Within hybrid DFT (HSE06), a (001)-oriented monoclinic LiVSi₂O₆ surface in C2/c (7.4 Å slab) is found to have a magnetization M of 0.20 μB/atom. FeCoPt2 in I4/mmm was studied in DFT-LDA, where its magnetization M equals 1.32 μB/atom. Within DFT (r2SCAN), orthorhombic intermetallic Co₅CuAl₆ in Cmmm is found to have a magnetization M of 0.21 μB/atom. Within vdW-DF2, monoclinic Cd₆MgMnS₄Se₄ in P2/m is found to have a magnetization M of 0.30 μB/atom. Within DFT (r2SCAN), the (10-10) surface of hexagonal Y₂Fe₃Si (yttrium iron silicide) in P6₃/mmc (13.2 Å slab) is found to have a magnetization M of 1.11 μB/atom. tetragonal intermetallic TiNi₃Al₄ in I4/mmm was studied in r2SCAN+rVV10, where its magnetization M equals 0.19 μB/atom. a (100)-oriented tetragonal intermetallic Fe₂PtNi surface in I-4m2 (5.5 Å slab) was studied in hybrid DFT (HSE06), where its magnetization M equals 2.01 μB/atom. The (111) surface of CrIr3 in Pm-3m (8.7 Å film) was studied in LDA (VWN), where its magnetization M equals 0.19 μB/atom. rhombohedral intermetallic CoNiCu₃ in R3m was studied in DFT (r2SCAN), where its magnetization M equals 0.43 μB/atom. FeGeOSe in Pca21 was studied in DFT (r2SCAN) (remark: not the ground state), where its magnetization M equals 1.00 μB/atom. Within DFT (r2SCAN), a (11-20)-oriented slab of Mn₂ZnC (manganese zinc carbide) (with a thickness of about 8 Å, orientation given in the ordered crystal's own axes) is found to have a magnetization M of 1.27 μB/atom. Within DFT-LDA, the (110) surface of cubic TiRuFeGe (titanium ruthenium iron germanide) in F-43m (4.2 Å slab) is found to have a magnetization M of 0.19 μB/atom. A (100)-oriented slab of YFe₄Ge₂ (yttrium iron germanide) (thickness ≈ 7 Å, Sn substituted for the outermost Ge) was studied in DFT (r2SCAN), where its magnetization M equals 1.25 μB/atom. The (010) surface of monoclinic LiMnF₄ (lithium manganese fluoride) in P2₁/c (9.3 Å slab) was studied in DFT (r2SCAN), where its magnetization M equals 0.67 μB/atom. Within hybrid DFT (HSE06), a (110)-oriented monoclinic intermetallic CrPd₃Au surface in C2/c (8.6 Å slab) (remark: not the ground state) is found to have a magnetization M of 0.81 μB/atom. Within DFT (r2SCAN), the (11-20) surface of hexagonal NbCoGe (niobium cobalt germanide) in P6₃mc (6.0 Å slab) is found to have a magnetization M of 0.44 μB/atom. a (110)-oriented tetragonal intermetallic MgNbCo₂ surface in P4/mmm (8.6 Å slab) was studied in DFT (r2SCAN), where its magnetization M equals 0.34 μB/atom. cubic intermetallic TaRu₂Fe in Fm-3m was studied in vdW-DF2, where its magnetization M equals 1.14 μB/atom. a (11-20)-oriented rhombohedral intermetallic Fe₄Ni₃ surface in R3m (6.2 Å slab) was studied in DFT (PBEsol), where its magnetization M equals 1.84 μB/atom. The (110) surface of cubic Co₂GaGe (cobalt gallium germanide) in Fm-3m (6.1 Å slab) was studied in hybrid DFT (HSE06), where its magnetization M equals 0.68 μB/atom. A (001)-oriented slab of intermetallic VCuAl (thickness ≈ 8 Å, Mn substituted for the outermost Cu) was studied in rev-vdW-DF2+SOC, where its magnetization M equals 1.31 μB/atom. Within DFT (r2SCAN), the (10-10) surface of trigonal WTi₂O₆ (tungsten titanium oxide) in P-31m (8.6 Å slab) is found to have a magnetization M of 0.22 μB/atom. The (11-20) surface of trigonal HfNb₂VN₄ (hafnium niobium vanadium nitride) in P3m1 (5.9 Å slab) was studied in DFT (PBEsol), where its magnetization M equals 0.10 μB/atom. Within DFT (r2SCAN), a (110)-oriented tetragonal intermetallic Co₂PtNi₂ surface in I4/mmm (5.5 Å slab) is found to have a magnetization M of 1.19 μB/atom. Within DFT (PBEsol), triclinic Li₂TlMnBr₆ (lithium thallium manganese bromide) in P-1 is found to have a magnetization M of 0.40 μB/atom. Within hybrid DFT (HSE06), the (11-20) surface of UCu2As2 in P-3m1 (4.0 Å film) is found to have a magnetization M of 0.40 μB/atom. Within r2SCAN+rVV10, a (11-20)-oriented rhombohedral intermetallic FePd₃ surface in R-3m (4.1 Å slab) is found to have a magnetization M of 1.10 μB/atom. a (100)-oriented tetragonal intermetallic CrRh₃ surface in I4/mmm (7.5 Å slab) was studied in TASK (remark: doubtful), where its magnetization M equals 0.46 μB/atom. tetragonal Co₃Si (cobalt silicide) in I4/mmm was studied in BLYP, where its magnetization M equals 0.64 μB/atom. Within hybrid DFT (HSE06), a (101)-oriented slab of intermetallic FeAu₄ (slab thickness ca. 8 Å, Miller indices {551} in the underlying cubic lattice, Hg substitution at the outermost Au positions) is found to have a magnetization M of 0.68 μB/atom. Within DFT (PBEsol), the (110) surface of Cr2Rh3Zn in P4/mmm (8.5 Å film) is found to have a magnetization M of 0.81 μB/atom. Within DFT (PBEsol), tetragonal intermetallic MnAg₈ in I4/mmm is found to have a magnetization M of 0.47 μB/atom.